{"compound": "beta1-Cu3Al", "method": "r2SCAN", "L* value": 91, "a*": 5, "CIE 1976 b* coordinate": 48, "chroma in the CIE L*a*b* colour space": 48}
{"compound": "C10H8N4", "space_group": "P-1", "method": "HSE06", "theoretical energy band gap [eV]": 3.1}
{"compound": "Sc2HBr3", "space_group": "C2/m", "method": "r2SCAN+rVV10", "electronic density of states at the Fermi level N(E_F) [per eV per atom]": 0.26}
{"compound": "TlHfPS5", "space_group": "P-1", "method": "r2SCAN + SOC", "E_g (r2SCAN+SOC) [eV]": 2.15}
{"compound": "Mg2Al2Se5", "space_group": "P-3m1", "method": "r2SCAN+rVV10 shifted to the HSE06 gap", "n(0)": 2.37, "electronic part of the relative permittivity (ε_el)": 5.61, "n(589 nm)": 2.50, "Δn (long-wavelength limit)": 0.079, "optical birefringence at 589 nm": 0.094, "energy at which direct absorption first reaches 1 per micrometre [eV]": 3.03}
{"compound": "La8Co2Ru", "space_group": "C2/m", "method": "r2SCAN", "per-atom electron population of the occupied La(5d) states": 2.2, "La 5d-band center vs. E_F (occupied states) [eV]": -1.42, "per-atom electron population of the occupied La(4f) states": 0.2, "La 4f-band center vs. E_F (occupied states) [eV]": -1.33, "per-atom electron population of the occupied Co(3d) states": 7.9, "Co 3d-band center vs. E_F (occupied states) [eV]": -1.72}
{"compound": "CaFeRhC2", "space_group": "I-4m2", "method": "r2SCAN", "Im ε_inter at ħω = 0.5 eV": 25, "Im ε_inter at ħω = 0.75 eV": 26, "Im ε_inter at ħω = 1 eV": 26, "Im ε_inter at ħω = 1.25 eV": 20, "Im ε_inter at ħω = 1.5 eV": 17, "Im ε_inter at ħω = 2 eV": 15}
{"compound": "BaIrSi2", "space_group": "C2221", "method": "r2SCAN", "mean Bader basin volume V_Bader of Ba [Å3]": 24.1, "mean Bader basin volume V_Bader of Ir [Å3]": 25.2, "mean Bader basin volume V_Bader of Si [Å3]": 16.1}
{"compound": "Sr2Pd3AuBi4", "space_group": "P-4m2", "method": "r2SCAN+rVV10", "E_form [eV per atom]": -0.6}
{"compound": "YSc2Mg3", "space_group": "P4/mmm", "method": "r2SCAN", "per-atom electron population of the occupied Y(4d) states": 2.5, "Y 4d-band center vs. E_F (occupied states) [eV]": -1.10, "per-atom electron population of the occupied Sc(3d) states": 2.0, "Sc 3d-band center vs. E_F (occupied states) [eV]": -0.88}
{"compound": "Sc2TlP", "space_group": "R-3m", "method": "r2SCAN", "principal component of the electric field gradient at the phosphorus site [×10²¹ V/m²]": 0.48, "η of the EFG at P": 0.00}
{"compound": "Ca5Mg2", "space_group": "R-3m", "method": "r2SCAN", "remark": "metallic, and in good metals electrons carry most of the heat", "K/μ": 1.82, "longitudinal sound velocity v_L [km/s]": 4.78, "transverse elastic wave velocity v_t [km/s]": 2.69, "average sound velocity [km/s]": 3.00, "Debye temperature [K]": 270, "κ_min [W/mK]": 0.52}
{"compound": "CaHfRu6B4", "space_group": "Pmmm", "system": "99Ru Mössbauer spectrum", "method": "r2SCAN", "average Mössbauer isomer shift (IS) referenced to ruthenium metal [mm/s]": -0.16}
{"compound": "ScNiZn4", "space_group": "C2/m", "method": "r2SCAN", "V/N [Å³/atom]": 15}
{"compound": "KBeUS4", "space_group": "P21/m", "method": "r2SCAN", "E_form [eV per atom]": -1.5}
{"compound": "Rb3CaMn2F9", "space_group": "P-3m1", "method": "r2SCAN+U", "largest on-site spin moment (sphere-integrated) [μ_B]": 4.25}